{"formula": "BiAlS3(001)", "sg": "P2_1/c", "case": "terminated by Bi over S and S, from the bulk band edges", "xc": "HSE06", "ionization energy [eV]": 5.37}
{"formula": "Zn2TeSe(30-1)", "sg": "Cm", "case": "terminated by Zn2TeSe (out of Zn3Te2Se2) over Zn, from the bulk band edges", "xc": "r²SCAN+rVV10", "ionization energy [eV]": 5.57}
{"formula": "SrCaVF6", "sg": "P-31c", "case": "(10-12) surface, ending in 2 F over F, from the bulk band edges", "xc": "HSE06", "ionization energy [eV]": 4.51}
{"formula": "C18H20Cu2I2N2O4S2", "sg": "P-1", "case": "(1-11) surface, ending in half a plane of H2I2 over H, from the bulk band edges", "xc": "HSE06", "ionization energy [eV]": 5.42}
{"formula": "Ba4Hf3S10(100)", "sg": "I4/mmm", "case": "terminated by Ba4Hf3S10 over Ba4Hf3S10, from the bulk band edges", "xc": "r²SCAN+rVV10", "ionization energy [eV]": 5.00}
{"formula": "In3GaP4(210)", "sg": "P-43m", "case": "terminated by P over InGa, from the bulk band edges", "xc": "HSE06", "ionization energy [eV]": 5.33}
{"formula": "Mg3Ga2S6(11-20)", "sg": "R3", "case": "terminated by Ga2S3 over S, from the bulk band edges", "xc": "HSE06", "ionization energy [eV]": 7.01}
{"formula": "tellurium(IV) oxide(110)", "sg": "C2/c", "case": "terminated by O over Te, from the bulk band edges", "xc": "HSE06", "ionization energy [eV]": 6.26}
{"formula": "Cd2TeSe(102)", "sg": "I-42d", "case": "terminated by Cd over Cd2Te2Se2, from the bulk band edges", "xc": "r²SCAN+rVV10", "ionization energy [eV]": 5.71}
{"formula": "CaRuO4", "sg": "Pbcn", "case": "(111) surface, ending in half a plane of O over O, half a plane of O and 2 O, from the bulk band edges", "xc": "r2SCAN", "ionization energy [eV]": 6.26}
{"formula": "clinopyroxene zinc metasilicate(010)", "case": "terminated by Zn (out of ZnO2) over 2 O (out of ZnO2) and Zn, from the bulk band edges", "xc": "HSE06", "ionization energy [eV]": 8.38}
{"formula": "MgGa2SiAs4(110)", "sg": "I-42m", "case": "terminated by MgSiAs2 over As, from the bulk band edges", "xc": "r2SCAN", "ionization energy [eV]": 5.15}
{"formula": "SrCo(CO3)2(011)", "sg": "P-1", "case": "terminated by O over O and C, from the bulk band edges", "xc": "r²SCAN+U", "ionization energy [eV]": 5.88}
{"formula": "stibioclaudetite (SbAsO3)", "sg": "P21/c", "case": "(010) surface, ending in AsO over SbO, from the bulk band edges", "xc": "HSE06", "ionization energy [eV]": 6.29}
{"formula": "tin oxalate(11-1)", "sg": "C2/c", "case": "terminated by SnO over O, from the bulk band edges", "xc": "r²SCAN+rVV10", "ionization energy [eV]": 6.13}
{"formula": "high-temperature La2WO6(010)", "case": "terminated by O over 2 O, from the bulk band edges", "xc": "HSE06", "ionization energy [eV]": 7.26}